Computed values

DFT-r2SCAN gives Cu₂GaInO₄ (P-3m1, #164) (+2.4% uniaxial deformation along [1-100]) a conduction-band effective mass of 0.48 m₀. DFT-PBE gives LaLuO₈Ta₂ (P2, #3) (in the YLuTa₂O₈ lattice) (remark: doubtful) a hole eff. mass (directional harmonic avg.) of 2.250 m₀.